First-principles data

Q: What does HSE06-D3(BJ) on r2SCAN+rVV10 geometries give for a bilayer of α-In2Se3-type In2S3 (fourfold side down) on α-In2Se3-type In2S3 (fourfold side up) in AcBbA AbBcA stacking (1 GPa pressure applied perpendicular to the layers, first letter is the lowest site, anion sites in capitals) (remark: not checked against measurements; a layer's own planes slip at some shifts, so it may keep its form only by symmetry; sensitive to the layer spacing, which this method didn't relax)?
A: The energy (enthalpy) relative to AcBbA BcCaB stacking is 187.99 meV per unit cell.